Calculations on Ag₂CuO(SeO₃) (P2₁/m, no. 11) with r2SCAN+rVV10 yield a formation enthalpy of -0.56 eV per atom.
With HSE06+D3, we obtain for Mg₃SbP (C2/m, no. 12) a formation enthalpy of -0.60 eV per atom.